DFT results

Ag₂AuSn₂ (P3m1) by HSE06 => atomic volume 22 Å^3/atom
Ta2MoRh (P4/mmm) by r²SCAN => density of states within about 0.2 eV of the Fermi energy 0.647 states/eV per atom, average electron speed at the Fermi level 4.494 10⁵ m/s
HfNH (F-43m) by HSE06 => computed energy band gap 3.0 eV
K₂SnMg₂Te₄ (C2/m) by PET-OMat-S (machine-learned potential) => minimum optical phonon frequency ω_min at the Γ point (imaginary modes negative) 32.59 cm^-1
NaLiH₄O₂BrI (Pm), at p = 4 GPa by GGA-PBEsol => computed energy band gap 4.1 eV
AlGaTe₃ (P2₁/m) by LDA => atomic volume 30 Å^3/atom
Sc₂Au₃In₂ (R3̄m) by r²SCAN+SOC => ΔE_f -0.6 eV atom⁻¹
MgYCu₂ (P6₃/mmc) by PET-OMat-S (machine-learned potential) => atomic volume 19 Å^3/atom
TaAg₃ (P6̄m2) by LDA => computed energy band gap 0.0 eV
LuTaS₄ (C2/c), +1.5% uniaxial deformation along [001] by GGA-PBEsol => atomic volume 20 Å^3/atom
CsMg₄PAs₂ (P4/mmm), at p = 1.5 GPa by r²SCAN+D3(BJ) => static dielectric constant ε_0 11
Hf₂Nb₂CN₃ (Pmmm) by AM05 => atomic volume 11 Å^3/atom